Compound & Symmetry & Functional & Remark & Formation energy [eV per atom] & lab value \\
\hline
cubic titanium copper telluride Ti$_{4}$CuTe$_{8}$ & F-43m & SevenNet-l3i5 (machine-learned potential) & - & -0.65 & - \\
cubic manganese germanide Mn$_{3}$Ge & Pm-3m & rev-vdW-DF2 & doubtful: it includes the strain energy of another functional's geometry & -0.03 & - \\
hexagonal B2 C6 La1 & P6/mmm & optPBE-vdW & - & -0.31 & - \\
Ir3S2Te4 & C2/m & SevenNet-l3i5 (machine-learned potential) & - & -0.27 & - \\
Mn5Si & P-62m & PET-OMat-S (machine-learned potential) & - & -0.19 & - \\
cubic intermetallic ScFeIrRh & F-43m & BLYP & doubtful: it includes the strain energy of another functional's geometry & -0.54 & - \\
CuC4NH3I & P-1 & MACE-MPA-0+D3(BJ) (machine-learned potential) & - & -0.11 & - \\
monoclinic intermetallic Fe$_{2}$PtCo$_{4}$Ni$_{2}$ & C2/m & BEEF-vdW & doubtful: it includes the strain energy of another functional's geometry & -0.01 & - \\
pyrite-type PbO$_{2}$ & - & WC & doubtful: it includes the strain energy of another functional's geometry & -0.85 & PbO2 (rutile, P42/mnm): formation enthalpy -277 kJ/mol (298 K) \\
tetragonal intermetallic NbPd$_{2}$ & I4/mmm & DFT-r2SCAN & - & -0.40 & - \\
trigonal intermetallic Mg$_{6}$PtAg$_{2}$ & P-3m1 & MS-PBEl & doubtful: it includes the strain energy of another functional's geometry & -0.32 & - \\
orthorhombic intermetallic Mn$_{3}$ReAu$_{4}$Ga$_{8}$ & Fmm2 & DFT-r2SCAN & doubtful: it includes the strain energy of another functional's geometry & -0.12 & - \\
monoclinic ordered Ga$_{0.625}$Al$_{0.375}$Sb & Cm & DFT-r2SCAN & - & -0.24 & - \\
NbCrN & P4/nmm & optB88-vdW & doubtful: it includes the strain energy of another functional's geometry & -1.02 & - \\
orthorhombic intermetallic MgPd$_{2}$ & Pnma & r²SCAN+SOC & - & -0.59 & - \\
Ti2GeN & P63/mmc & SCAN & doubtful: it includes the strain energy of another functional's geometry & -1.35 & - \\
hexagonal BaSrRh6Zn4 & P6/mmm & DFT-r2SCAN & - & -0.36 & - \\
orthorhombic C5 N1 Ta6 & Amm2 & vdW-DF-C09 & doubtful: it includes the strain energy of another functional's geometry & -0.47 & - \\
Y2C3N6 & C2/m & WC & doubtful: it includes the strain energy of another functional's geometry & -0.85 & - \\
orthorhombic C1 Cu1 N2 & Cmcm & rMS-RPBEl & doubtful: it includes the strain energy of another functional's geometry & 0.54 & - \\
monoclinic H1 Rb1 S1 & P2$_{1}$/m & PBEsol+D3(BJ) & doubtful: it includes the strain energy of another functional's geometry & -0.95 & H1 Rb1 S1 (R-3m): formation enthalpy -62.4 kcal/mol (298 K) \\
monoclinic intermetallic CuAg$_{4}$Au$_{3}$Al & Cm & DFT (LDA) & doubtful: it includes the strain energy of another functional's geometry & -0.09 & - \\
tetragonal H1 I2 Rb1 & I4/mcm & MACE-MPA-0 (machine-learned potential) & - & -0.91 & - \\
Co3NiSe8 & C2/m & TM & doubtful: it includes the strain energy of another functional's geometry & -0.34 & - \\
trigonal cesium zinc indium chloride CsZnInCl$_{6}$ & P312 & DFT-PBEsol & - & -1.40 & - \\
LaTlInBiSe4 & P2/m & PET-OMat-S (machine-learned potential) & - & -0.90 & - \\
monoclinic B4 F4 Ge1 O6 Sn1 & Cm & SevenNet-l3i5 (machine-learned potential) & doubtful: it includes the strain energy of another functional's geometry & -2.34 & - \\
triclinic Ba4 S3 Si2 Te5 & P1 & PET-OMat-S (machine-learned potential) & - & -1.27 & - \\
orthorhombic Cd1 Se3 Te1 Zn3 & Imm2 & DFT-PBEsol & - & -0.55 & - \\
Ba6Au3SbAs2 & Immm & DFT (LDA) & doubtful: it includes the strain energy of another functional's geometry & -0.92 & - \\
V3B2 & Cmcm & DFT-PBEsol & - & -0.41 & V3B2 (P4/mbm): formation enthalpy -72.6 kcal/mol (298 K) \\
ScAgZrS4 & Imma & DFT-r2SCAN & - & -1.63 & - \\